DFT results

B2 CaTl | DFT (r2SCAN) | a-axis length 3.857 Å; vs lab value: a = 3.85 Å (CsCl type)